First-principles data

| Compound | Space group | Theory | Result |
|---|---|---|---|
| triclinic Ag<sub>2</sub>AsPS<sub>4</sub> | P1 | r²SCAN+rVV10 and r²SCAN | longitudinal piezoelectric e constant maximised over direction 0.33 C/m2; magnitude of the piezoelectric charge constant under hydrostatic pressure 11.5 pC/N; maximum piezoelectric coupling k² for the thickness mode 4.2 %; highest electromechanical coupling k² in the thickness-shear mode 5.2 %; maximum effective transverse piezoelectric coefficient e<sub>31</sub>,f 0.25 C/m2; maximum harvesting FOM (e<sub>31</sub>,f)²/(ε_0ε_r) 0.91 GPa |
| hexagonal Nd<sub>3</sub>NiAlS<sub>7</sub> | P6<sub>3</sub> | r²SCAN and HSE06 | longitudinal piezoelectric e constant maximised over direction 1.08 C/m2; largest longitudinal piezoelectric modulus d 22.0 pC/N; maximum shear piezoelectric charge constant 24.1 pC/N; magnitude of the piezoelectric charge constant under hydrostatic pressure 4.7 pC/N; largest longitudinal piezoelectric voltage constant 140 mV m/N; maximum piezoelectric coupling k² for the thickness mode 9.0 % |
| hexagonal β-CuSCN | - | r2SCAN | longitudinal piezoelectric e constant maximised over direction 0.06 C/m2; largest longitudinal piezoelectric modulus d 1.0 pC/N; maximum shear piezoelectric charge constant 2.9 pC/N; magnitude of the piezoelectric charge constant under hydrostatic pressure 0.9 pC/N; largest longitudinal piezoelectric voltage constant 20.6 mV m/N; maximum piezoelectric coupling k² for the thickness mode 0.0 % |
| monoclinic GaAl<sub>2</sub>N<sub>3</sub> | Cm | r2SCAN | longitudinal piezoelectric e constant maximised over direction 1.17 C/m2; largest longitudinal piezoelectric modulus d 3.8 pC/N; maximum shear piezoelectric charge constant 4.9 pC/N; magnitude of the piezoelectric charge constant under hydrostatic pressure 0.4 pC/N; largest longitudinal piezoelectric voltage constant 42.0 mV m/N; maximum piezoelectric coupling k² for the thickness mode 3.9 % |